Simulation summary

According to DFT (PBEsol), a neutral missing S atom (next to 2 Re) in rhombohedral Re$_3$SnS$_4$Te$_4$ (space group R3m) (24-atom simulation cell, with respect to the elemental phases) has a formation energy of 2.57 eV. According to PET-OMat-S (machine-learned potential), a neutral In-on-Ga antisite in InGa2AlAs4 (space group C2/m) (32-atom cell, from the pure elements) has a formation energy of 0.11 eV. According to r2SCAN meta-GGA, a neutral B interstitial defect in monoclinic Sc$_3$InHf$_2$N$_6$ (space group Pm) (24-atom simulation cell, with respect to the elemental phases) has a formation energy of 4.67 eV. According to r2SCAN+SOC, a neutral missing Au atom in tetragonal YAuGa$_6$ (space group P4/mmm) (32-atom simulation cell, with respect to the elemental phases) has a formation energy of 0.88 eV. According to r2SCAN+D3(BJ), a neutral missing Se atom (site 5 of 5) in triclinic Hf$_3$Sn$_2$Se$_5$Te$_5$ (space group P1) (30-atom simulation cell, with respect to the elemental phases) has a formation energy of 3.62 eV. According to DFT (PBEsol), a neutral missing Sr atom in orthorhombic NaSrRu$_2$O$_6$ (space group Pmc2$_1$) (40-atom simulation cell, with respect to the elemental phases) (remark: doubtful) has a formation energy of 6.43 eV. According to LAK, a neutral missing Mo atom in hexagonal Mo$_2$GaB (space group P6$_3$/mmc) (32-atom simulation cell, with respect to the elemental phases) (remark: doubtful: it includes the strain energy of another functional's geometry) has a formation energy of 2.43 eV. According to HSE06+D3(BJ), a neutral native O interstitial in tetragonal RbO$_8$ (space group P4/mmm) (in the oxygen-rich limit, using a cell of 36 atoms) (remark: doubtful: it includes the strain energy of another functional's geometry) has a formation energy of 2.80 eV. At the r2SCAN+SOC level, a neutral missing La atom in tetragonal La$_2$Ni$_4$AlP$_3$ (space group P$\bar{4}$m2) (30-atom simulation cell, with respect to the elemental phases) (remark: doubtful: it includes the strain energy of another functional's geometry) shows a formation energy of 4.50 eV. At the SevenNet-l3i5 (machine-learned potential) level, a neutral missing In atom (site 2 of 5) in monoclinic In$_5$Ga$_2$P$_4$As$_3$ (space group Cm) (42-atom simulation cell, with respect to the elemental phases) shows a formation energy of 2.23 eV. According to SevenNet-0 (machine-learned potential), a neutral Sn-on-Zn antisite in ZnGa2SnN4 (space group I-4) (40-atom cell, from the pure elements) has a formation energy of 1.00 eV. According to SOGGA11, a neutral Cu vacancy (6-fold site) in YCu7O12 (space group Im-3) (40-atom cell, from the pure elements) (remark: doubtful: it includes the strain energy of another functional's geometry) has a formation energy of 2.92 eV. According to DFT (PBEsol), a neutral missing Ir atom in monoclinic IrInO$_4$ (space group P2/c) (24-atom simulation cell, with respect to the elemental phases) has a formation energy of 5.71 eV. According to PET-OMat-S (machine-learned potential), a neutral N interstitial defect in tetragonal IrCu$_2$Al$_3$ (space group P4/mmm) (24-atom simulation cell, with respect to the elemental phases) has a formation energy of 0.83 eV. According to DFT (PBEsol), a neutral missing Fe atom in rhombohedral Mg$_2$FeCo$_3$ (space group R$\bar{3}$m) (24-atom simulation cell, with respect to the elemental phases) has a formation energy of 1.30 eV. According to HSE06 hybrid DFT, neutral Ti on the Al site in tetragonal Ti$_5$Ru$_4$Al (space group P4/mmm) (40-atom simulation cell, with respect to the elemental phases) (remark: doubtful: it includes the strain energy of another functional's geometry) has a formation energy of -0.18 eV. At the r2SCAN meta-GGA level, a neutral Mo vacancy (site 1 of 5) in WMo8Pt3 (space group P2/m) (24-atom cell, from the pure elements) shows a formation energy of 2.51 eV. According to DFT (PBEsol), a neutral C interstitial defect in tetragonal YMnCrSi$_2$ (space group I$\bar{4}$m2) (25-atom simulation cell, with respect to the elemental phases) has a formation energy of 0.14 eV. At the HSE06 hybrid DFT level, neutral Sb on the In site in orthorhombic InAlPSb (space group Pmc2$_1$) (32-atom simulation cell, with respect to the elemental phases) (remark: doubtful: it includes the strain energy of another functional's geometry) shows a formation energy of 1.82 eV. According to HSE06 hybrid DFT, a neutral missing La atom in trigonal La$_3$RhAg$_2$In$_3$ (space group P31m) (27-atom simulation cell, with respect to the elemental phases) (remark: doubtful: it includes the strain energy of another functional's geometry) has a formation energy of 2.81 eV. According to r2SCAN meta-GGA, neutral Nb on the Hf site (site 1 of 3) in triclinic Hf$_3$Ta$_3$NbC$_7$ (space group P1) (28-atom simulation cell, with respect to the elemental phases) has a formation energy of 1.04 eV. According to HSE06 hybrid DFT, a neutral missing Sn atom (3-fold site) in rhombohedral Sn$_2$Ge$_2$STe$_3$ (space group R3m) (32-atom simulation cell, with respect to the elemental phases) (remark: doubtful: it includes the strain energy of another functional's geometry) has a formation energy of 0.57 eV. According to LAK, a neutral Ru vacancy in RuGa (space group P4/mmm) (under -1.5% of biaxial strain in the (001) plane, 32-atom cell, Ga-rich) (remark: doubtful: it includes the strain energy of another functional's geometry) has a formation energy of -0.36 eV. At the DFT-LDA level, a neutral missing S atom (next to 1 Mn) in monoclinic MnTe$_2$S$_6$ (space group C2/m) (27-atom simulation cell, with respect to the elemental phases) (remark: doubtful: it includes the strain energy of another functional's geometry) shows a formation energy of 1.25 eV.